Calculated properties

FeRhSe₂ [P4̄m2]
functional: r2SCAN+rVV10
field gradient Vzz (Fe): 0.66 ×10²¹ V/m²
field gradient's asymmetry (Fe): 0.30
field gradient Vzz (Rh): 5.90 ×10²¹ V/m²
field gradient's asymmetry (Rh): 0.12
field gradient Vzz (Se): 15.0 ×10²¹ V/m²
field gradient's asymmetry (Se): 0.11

CaScZn2 [P4/mmm]
functional: r2SCAN meta-GGA
mean Bader charge (Ca): 1.30 e
mean Bader charge (Sc): 1.44 e
mean Bader charge (Zn): -1.37 e

GdNi₂Ga₃ [P6/mmm]
functional: r2SCAN meta-GGA
net moment: 0.00 μB per atom

Y2Fe5Ni3B2 [P6mm]
functional: r2SCAN meta-GGA
largest spin moment within a sphere: 2.93 μB

MnCo₂GaC [P4/mmm]
functional: r2SCAN meta-GGA
net moment: 0.00 μB per atom

Cs₄Mn₃Cl₁₀ [I4/mmm]
functional: r2SCAN+U+rVV10
mean Bader basin volume (Cs): 35.8 Å³
mean Bader basin volume (Mn): 11.3 Å³
mean Bader basin volume (Cl): 29.9 Å³

CrMn₂CuN [P4̄m2]
functional: r2SCAN meta-GGA
nearest neighbours (Cr–N): 1.97 Å
nearest neighbours (Mn–N): 1.97 Å
nearest neighbours (Mn–Cu): 2.67 Å

CaAg₂Ga₃ [C2/m]
functional: r2SCAN meta-GGA
states at the Fermi level per eV per atom of its element (Ca 3d): 0.37
states at the Fermi level per eV per atom of its element (Ag 4d): 0.068
states at the Fermi level per eV per atom of its element (Ga 4s): 0.063
states at the Fermi level per eV per atom of its element (Ga 4p): 0.35

La2Zn4AlGe3 [P-4m2]
functional: r2SCAN meta-GGA
electrons per atom (filled shells, La 5d): 2.4
band centre from the Fermi level (filled shells, La 5d): -3.14 eV
electrons per atom (filled shells, La 4f): 0.2
band centre from the Fermi level (filled shells, La 4f): -1.79 eV
electrons per atom (filled shells, Zn 3d): 9.9
band centre from the Fermi level (filled shells, Zn 3d): -8.23 eV

NaRh₆Si₄ [P6̄m2]
functional: r2SCAN meta-GGA
interband ε2 (0.5 eV): 43
interband ε2 (0.75 eV): 36
interband ε2 (1 eV): 34
interband ε2 (1.25 eV): 27
interband ε2 (1.5 eV): 24
interband ε2 (2 eV): 18

Ca₂Ru₂Zn [Immm]
functional: r2SCAN meta-GGA
volume: 20.6 Å³ per atom

Y₃Ge₄ [Cmcm]
functional: r2SCAN meta-GGA
mean Bader basin volume (Y): 16.5 Å³
mean Bader basin volume (Ge): 26.4 Å³

MgTi₂Pt₉ [P4/mmm]
functional: r2SCAN meta-GGA
bulk modulus: 239 GPa

Ca₂IrSi [R3m]
functional: r2SCAN+rVV10
bulk modulus: 40 GPa

K₂PbCr₂O₈ [R3̄m]
functional: r2SCAN meta-GGA
field gradient Vzz (K): -2.29 ×10²¹ V/m²
field gradient's asymmetry (K): 0.00
quadrupole coupling size (K): 3.34 MHz
highest NQR line (K): 1.67 MHz
field gradient Vzz (Pb): -24.0 ×10²¹ V/m²
field gradient's asymmetry (Pb): 0.00

sillenite Bi₁₂TiO₂₀
functional: r2SCAN meta-GGA
shear modulus: 31.7 GPa
Young's modulus: 81.1 GPa
Poisson ratio: 0.28
density: 8.96 g/cm³
hydrostatic bulk modulus: 61.3 GPa
universal anisotropy index: 0.70
experiment: density 9.1 g/cm³ (sillenite, single crystal, pycnometry)